Calculated properties

Compound	Space group	Theory	K_0 [GPa]
monoclinic Pb₁₁Mg₁₈O₄₀	C2/m, no. 12	r²SCAN	133
FePtSi2	Pmn21	GGA-PBEsol	207
MgMnSn	P4/nmm	r²SCAN	54
Co2O(PO4)	C2/c	r²SCAN	160